Calculated properties

r²SCAN+rVV10 gives monoclinic perfluoromethane (space group #15) a bulk modulus of 10 GPa. r²SCAN+U predicts that monoclinic MgFeO(PO$_4$) (space group #9) has a bulk modulus of 121 GPa. r2SCAN meta-GGA gives tetragonal La$_6$Mg$_2$CoIr (space group #87) a bulk modulus of 41 GPa. r2SCAN meta-GGA predicts that monoclinic RhIrP$_6$ (space group #12) has a bulk modulus of 172 GPa. r2SCAN meta-GGA gives hexagonal MnNi$_3$ (space group #194) a bulk modulus of 184 GPa. r²SCAN+rVV10 gives rhombohedral Y$_8$GeTe$_4$Se$_3$ (space group #166) a bulk modulus of 73 GPa. r²SCAN+U gives triclinic CaCr(CO$_3$)$_2$ (space group #2) a bulk modulus of 84 GPa. r2SCAN meta-GGA gives tetragonal Sc$_3$Mg$_4$Ag (space group #123) a bulk modulus of 54 GPa.